Computed values

Within HISS, the (10-10) surface plane of Cu6TaTi2 in No. 191 (film thickness 12.6 Å) is found to have a vacuum work function of 4.55 eV.
The (100) surface plane of CuNiY in No. 51 (film thickness 10.0 Å) was studied in DFT-PBEsol, where its vacuum work function equals 3.74 eV.
A (11-20) film of TiV2C2 (about 7 Å thick (on the ordered crystal's own axes), with Cr for the outermost Ti) was studied in DFT-r2SCAN (remark: doubtful), where its vacuum work function equals 4.00 eV.
Within DFT-HSE06, a (110) film of CaLaCuGa (about 10 Å thick, with Mg for the outermost Ca) is found to have a vacuum work function of 3.26 eV.
Within DFT-HSE06, the (100) surface plane of Ni8Pt2Fe in No. 12 (film thickness 12.3 Å) (remark: doubtful: the cells may be in different spin or electronic states, so their differences needn't come from the stated change) is found to have a vacuum work function of 4.47 eV.
The (111) surface plane of Ga3Mg in No. 221 (film thickness 7.2 Å) was studied in DFT-HSE06, where its vacuum work function equals 4.00 eV.
Within SCAN, the (100) surface plane of C54 Al2Ru (film thickness 5.9 Å) is found to have a vacuum work function of 4.51 eV.
Within DFT-HSE06, the (100) surface plane of Ti2HfGe2 in No. 127 (film thickness 10.4 Å) is found to have a vacuum work function of 3.97 eV.
The (11-20) surface plane of WTaTi in No. 156 (film thickness 11.3 Å) was studied in DFT (LDA), where its vacuum work function equals 4.88 eV.
The (110) surface plane of NbHfTiC3 in No. 107 (film thickness 8.9 Å) was studied in rev-vdW-DF2, where its vacuum work function equals 4.25 eV.
The (11-20) surface plane of Sc2SbSe in No. 187 (film thickness 5.9 Å) was studied in DFT-PBEsol, where its vacuum work function equals 3.90 eV.
The (100) surface of Ni3Sn in I4/mmm (7.5 Å film) was studied in v2-sregTM, where its vacuum work function equals 4.72 eV.
Within DFT-r2SCAN, the (001) surface of Ta2Sn in I4/mmm (9.0 Å film) is found to have a vacuum work function of 3.99 eV.
Within r2SCAN+SOC, the (110) surface of TaNbSn in I4mm (12.4 Å film) is found to have a vacuum work function of 4.40 eV.
Within DFT-PBEsol, the (10-10) surface plane of NiTiSc in No. 189 (film thickness 14.5 Å) is found to have a vacuum work function of 3.51 eV.
The (110) surface plane of In2TaTi3 in No. 123 (film thickness 9.3 Å) was studied in OFR2, where its vacuum work function equals 4.40 eV.
The (10-10) surface plane of AlCu2 in No. 164 (film thickness 10.7 Å) was studied in DFT-PBEsol, where its vacuum work function equals 4.53 eV.
Within DFT-HSE06, the (100) surface plane of Co2Ti2Y in No. 139 (film thickness 12.3 Å) is found to have a vacuum work function of 3.55 eV.
Within TASK, the (001) surface plane of Zr8La in No. 139 (film thickness 4.5 Å) is found to have a vacuum work function of 3.17 eV.
Within TM, a (001) film of Al5Se8 (about 10 Å thick) is found to have a vacuum work function of 5.74 eV.
Within DFT-r2SCAN, the (110) surface of Mg5ZnGa4 in P4/mmm (4.7 Å film) is found to have a vacuum work function of 3.96 eV.
Within HISS, the (110) surface plane of LaCa3Ge2 in No. 26 (film thickness 12.7 Å) is found to have a vacuum work function of 3.43 eV.
The (001) surface plane of RhSrAs in No. 198 (film thickness 9.7 Å) was studied in DFT-r2SCAN, where its vacuum work function equals 3.40 eV.
The (110) surface of orthorhombic PtSi in Pnma (9.1 Å film) was studied in DFT-PBEsol, where its vacuum work function equals 4.85 eV. When PtSi (Pnma) is measured, the work function is 5.4 eV (approximate mid-value of reported values).